crystal	system	functional	remark	O 1s core-level binding energy shift relative to the O average in the defect-free film [eV]
a-InGaZnO4 obtained at a quenching rate of 3 K ps⁻¹	O atom (of a hydroxyl; neighbours Ga at 1.97 Å (which has 4 O), In at 2.19 Å (6 O); H at 0.969 Å; 0.97 Å from the defect) at interstitial H (charge -1; as a hydroxyl; nearest metals Ga at 2.4 Å, Ga at 2.5 Å, Zn at 2.5 Å, Ga at 2.8 Å and In at 2.8 Å)	LAK ΔSCF on r2SCAN geometries	a learned potential made the glass; the structure isn't a minimum in HSE06; metals trap two of the electrons, and in HSE06 such forms are almost never as stable as charge +1; includes a lasting rearrangement of the glass; without the cell's charged background, about 0.2 eV higher per unit of positive charge	1.07